DFT results

r2SCAN with a full core hole gives an O atom (neighbours Zn at 1.89 Å (which has 4 O), Ga at 1.97 Å (4 O), In at 2.37 Å (6 O), In at 2.37 Å (6 O); 1.89 Å from the defect) at an O vacancy (charge 0; the missing O was bonded to 1 In and 2 Ga; nearest metals Ga at 1.6 Å, Ga at 1.8 Å, In at 2.3 Å, Zn at 2.9 Å and Zn at 3.0 Å) in a-InGaZnO₄ (1 eV line broadening, absolute energy scale set by the measured peak of ZnO) (remark: such values missed their lab check; a learned potential made the glass) a X-ray absorption onset E_onset at the O K edge (0.25 Mb criterion) of 531.33 eV, a centroid energy of the O K-edge absorption spectrum between 528 and 548 eV of 538.43 eV, an energy of the 1st of 3 peaks in the oxygen K-edge X-ray absorption spectrum of 533.6 eV, a position of the 2nd of 3 oxygen K-edge absorption peaks of 537.0 eV and a photon energy at the 3rd of 3 O K-edge absorption maxima of 540.1 eV.